Computed values

Task: estimate the hybrid DFT (HSE06) result for Sc5GeSe5 (C2/m, monoclinic).
Answer: calculated band gap 0.00 eV

Q: What does sX-LDA give for the MgHgI2(11-20) surface (R-3m, rhombohedral) (10.2 Å film)?
A: The calculated band gap is 2.27 eV.

Task: estimate the HISS result for the UPb2TeO8(001) surface (P21/c, monoclinic) (7.9 Å film).
Answer: calculated band gap 4.45 eV

Task: estimate the r2SCAN+D3(BJ)-ATM result for the ScAu2Zn(110) surface (Fm-3m, cubic) (9.2 Å film).
Answer: calculated band gap 0.00 eV

Q: What does hybrid DFT (HSE06) give for the (110) surface of MgHfZrPd (P4mm) (13.8 Å film)?
A: The calculated band gap is 0.00 eV.

Q: What does hybrid DFT (HSE06) give for the AcAt3(0001) surface (P63/m, hexagonal) (9.8 Å film)?
A: The calculated band gap is 3.46 eV.

Q: What does DFT-PBEsol give for Ti2Ru5Al3 (P2/m, monoclinic)?
A: The calculated band gap is 0.00 eV.

Q: What does hybrid DFT (HSE06) give for CdHg2Zn2Te5 (R3m, rhombohedral)?
A: The calculated band gap is 0.85 eV.

Task: estimate the HISS result for ScRh3 (Pm-3m).
Answer: calculated band gap 0.00 eV

Q: What does DFT (r2SCAN) give for Pt5Al (Cmmm, orthorhombic)?
A: The calculated band gap is 0.00 eV.

Task: estimate the HSEsol result for the CaPdAgSi2(100) surface (I-4m2, tetragonal) (6.3 Å film).
Answer: calculated band gap 0.00 eV

Q: What does HISS give for the LiCrGe2O6(001) surface (C2/c, monoclinic) (5.1 Å film)?
A: The calculated band gap is 4.11 eV.

Task: estimate the hybrid DFT (HSE06) result for a (101) surface slab of Mg4GaSn (about 11 Å thick ({111} on the underlying cubic axes), with Cd for the outermost Mg).
Answer: calculated band gap 0.00 eV

Task: estimate the DFT (LDA) result for K2InTiCl6 (R-3).
Answer: calculated band gap 0.00 eV

Q: What does hybrid DFT (HSE06) give for the (100) surface plane of magnesium sulphate (MgSO4) (I-4, tetragonal) (10.4 Å film)?
A: The calculated band gap is 6.66 eV.

Task: estimate the DFT (r2SCAN) result for the Ag2Al(001) surface (C2/c, monoclinic) (9.2 Å film).
Answer: calculated band gap 0.00 eV

Task: estimate the DFT-PBEsol result for the Y3RuAl3Sn2(10-10) surface (P-62m, hexagonal) (18.6 Å film).
Answer: calculated band gap 0.00 eV

Q: What does r2SCAN+D3(BJ)-ATM give for the Cu2ZrS3(100) surface (C2/m, monoclinic) (9.1 Å film)?
A: The calculated band gap is 1.00 eV.

Q: What does HISS give for the SrCu2Se2(11-20) surface (P-3m1, trigonal) (8.2 Å film)?
A: The calculated band gap is 2.28 eV.

Task: estimate the r2SCAN+D3(BJ)+SOC result for a free-standing 2D crystal of TaSn3S2Se6 (P2/m, monoclinic) (1 layer).
Answer: calculated band gap 0.00 eV

Q: What does HSEsol give for Fr2Tl3I5 (C2/m, monoclinic)?
A: The calculated band gap is 3.49 eV.

Task: estimate the DFT (r2SCAN) result for La4Pd4ZnSn3 (Pm).
Answer: calculated band gap 0.00 eV

Q: What does hybrid DFT (HSE06) give for In4AlAs3Sb2 (R3m)?
A: The calculated band gap is 0.00 eV.

Q: What does TPSSh give for CdHgZn2S3Se (Cm, monoclinic)?
A: The calculated band gap is 1.57 eV.